Calculations on a Zn atom (bonded to 5 O; 3.54 Å from the defect) at an O vacancy holding one H (charge -1; as H on metal; the missing O was bonded to 1 In and 3 Zn; nearest metals In at 1.4 Å, Zn at 2.2 Å, Zn at 2.4 Å, Zn at 3.0 Å and In at 3.2 Å) in InGaZnO4 in the amorphous phase with HSE06 on r2SCAN geometries (remark: such values missed their lab check; a learned potential made the glass; metals trap two of the electrons, and in HSE06 such forms are almost never as stable as charge +1; includes a lasting rearrangement of the glass; the sign means little, as η is near 1) yield a ⁶⁷Zn quadrupolar coupling constant C_Q of 8.0 MHz.